First-principles data

- Ti2MnNiPd2Al2 (space group P-4m2): r2SCAN absolute value of the nuclear quadrupole coupling constant of manganese 1.67 MHz, highest NQR transition frequency for Mn 0.500 MHz, main component Vzz of the EFG tensor at Ni 0.07 ×10²¹ V/m², η of the EFG at Ni 0.00, absolute value of the nuclear quadrupole coupling constant of nickel 0.286 MHz, highest NQR transition frequency for Ni 0.143 MHz
- In12GaBi3 (space group P4/mmm): r2SCAN plasma frequency 6.40 eV, Fermi-surface rms average of vF 9.65 ×10⁵ m/s, ρ0λ product 12.5 ×10⁻¹⁶ Ω m², minimum unscreened plasma frequency 6.26 eV, largest principal plasma frequency 6.67 eV, product of bulk resistivity and mean free path (ρ0λ) along the optimal axis 12.5 ×10⁻¹⁶ Ω m²